DFT results

Crystal	Symmetry	System	Method	Result
A15 Nb3Al	-	substitutional Sb impurity at the Al site (SbAl), 1 out of 8	r2SCAN+SOC	average DOS within approximately ±0.4 eV of the Fermi level 1.157 states/eV per atom
Ni2AuIn2	P4/mbm	Hg substituting for In, 1 in 12	TM	average DOS within approximately ±0.4 eV of the Fermi level 0.550 states/eV per atom
tetragonal Ba5Ca	P4/mmm	-	DFT-PBEsol	average DOS within approximately ±0.4 eV of the Fermi level 1.457 states/eV per atom
monoclinic ordered Si0.125Ge0.875	Cm	-	BLYP	average DOS within approximately ±0.4 eV of the Fermi level 0.054 states/eV per atom; ΔH_mix from the P63/mmc end members Si and Ge 13.18 meV per atom
trigonal Cu3O	P-31m	-	r2SCAN+D4	average DOS within approximately ±0.4 eV of the Fermi level 0.240 states/eV per atom
orthorhombic PdHgRh2O6	Cmmm	-	DFT-PBEsol	average DOS within approximately ±0.4 eV of the Fermi level 0.635 states/eV per atom
monoclinic SnGe8C	Cm	substitutional In impurity at the Ge site (InGe) (site 4 of 8), 1 out of 24	HISS	average DOS within approximately ±0.4 eV of the Fermi level 0.085 states/eV per atom
Os2PO5	I41/amd	-	N12	average DOS within approximately ±0.4 eV of the Fermi level 0.125 states/eV per atom
HfZrTa4	F-43m	V substituting for Hf, 1 in 4	DFT-PBEsol	average DOS within approximately ±0.4 eV of the Fermi level 1.671 states/eV per atom; spin polarization around the Fermi energy -6.90 %; net spin magnetic moment per cell 2.724 μB; largest local spin magnetic moment μ_spin 1.200 μB
tetragonal CaNiN	P4_2/mmc	-	DFT-PBEsol	average DOS within approximately ±0.4 eV of the Fermi level 0.469 states/eV per atom
tetragonal CaIrGa3	I4mm	neutral Ga vacancy (VGa) (8-fold site), 25-atom host supercell	DFT-PBEsol	average DOS within approximately ±0.4 eV of the Fermi level 0.499 states/eV per atom
trigonal TiSn3S6Te2	P3m1	neutral S vacancy (VS) (site 5 of 6), 36-atom host supercell	DFT (r2SCAN)	average DOS within approximately ±0.4 eV of the Fermi level 0.262 states/eV per atom
orthorhombic ordered Bi2SSe0.5Te1.5	Imm2	-	DFT-PBEsol	average DOS within approximately ±0.4 eV of the Fermi level 0.466 states/eV per atom
hexagonal ZnWN2	P6_3mc	-	DFT-PBEsol	average DOS within approximately ±0.4 eV of the Fermi level 0.055 states/eV per atom
Ti5B6	Cmmm	Zr substituting for Ti (site 3 of 3), 1 in 20	HISS	average DOS within approximately ±0.4 eV of the Fermi level 0.289 states/eV per atom
TiPdSi	P-62m	Zr substituting for Ti, 1 in 9	DFT (r2SCAN)	average DOS within approximately ±0.4 eV of the Fermi level 0.563 states/eV per atom